Simulation summary

Compound; System; Method; Remark; Segregation energy from its most stable site in bulk Mo (negative if bound) (most stable site) [eV]
Ta at the Σ3 (111)[1-10] symmetric tilt grain boundary in bcc Mo; 1.45 solute atoms per nm²; DFT-r2SCAN; "this method missed its lab check; the solute's site lies off the boundary plane"; 0.02